compound	space group	method	E$_{f}$ [eV/atom]
MoPdPt$_{14}$	P4/mmm	r2SCAN meta-GGA	-0.1
TlCeHgTe$_{3}$	Cmcm	r2SCAN+rVV10	-0.9
C26H24N2O6	P-1	r2SCAN+rVV10	-0.2
Ca$_{2}$SbSe	C2/m	r2SCAN+rVV10	-1.6
Ti6AgSn	P-6m2	r2SCAN meta-GGA	-0.1
NaCa$_{2}$ScBr$_{8}$	P2/m	r2SCAN+rVV10	-2.1
Ta2Cr4Zn3C3	C2/c	r2SCAN meta-GGA	-0.2
YIn$_{3}$Se$_{6}$	P2$_{1}$/m	r2SCAN+rVV10	-1.0
Rb$_{2}$Ge$_{3}$P$_{3}$	C2/m	r2SCAN+rVV10	-0.4
Sr$_{5}$Bi$_{2}$	C2/c	r2SCAN+rVV10	-0.8
Rh$_{4}$IrPt$_{7}$	P$\bar{3}$m1	r2SCAN meta-GGA	0.0
MgRh2Bi2	Pmmn	r2SCAN meta-GGA	-0.3
TaVGeC	P63mc	r2SCAN meta-GGA	-0.5
ThAu$_{2}$P$_{2}$	P$\bar{3}$m1	r2SCAN meta-GGA	-0.7
Sn$_{5}$SbTe$_{4}$	I4/m	r2SCAN+rVV10	-0.2
C$_{6}$H$_{5}$Cu$_{2}$N$_{5}$	P2$_{1}$/c	r2SCAN+rVV10	0.1
Na$_{4}$Ca$_{2}$GeAs$_{4}$	Cc	r2SCAN+rVV10	-0.8
Ag$_{3}$TeSe$_{2}$	P2$_{1}$/m	r2SCAN+rVV10	0.0
Cs2P3	Fmmm	r2SCAN+rVV10	-0.6
NH4Zr2(PO4)3	R3c	r2SCAN meta-GGA	-2.4
Ca$_{2}$LaAgF$_{8}$	I4/mmm	r2SCAN meta-GGA	-3.8
WMoTe$_{2}$Se$_{2}$	P$\bar{6}$m2	r2SCAN+rVV10	-0.4
C$_{18}$H$_{17}$ClN$_{2}$O$_{2}$	P$\bar{1}$	r2SCAN+rVV10	-0.1
Zn2VO4	C2/m	r2SCAN+U	-2.0